First-principles data

We ran DFT-r2SCAN on intermetallic SrCa3Ni13 (space group R3m) and found that its formation energy is -0.03 eV/atom.

We ran DFT-r2SCAN on Ag2TaNiSe4 (space group P-42m) and found that its formation energy is -0.49 eV/atom.

We ran r2SCAN+rVV10 on Ca3Mg2Ru2Si2 (calcium magnesium ruthenium silicide) (space group I4/mmm) and found that its formation energy is -0.47 eV/atom.

When Sc5RuS4 (scandium ruthenium sulfide) (space group I4/m) is calculated with DFT-r2SCAN, the formation energy is -1.68 eV/atom.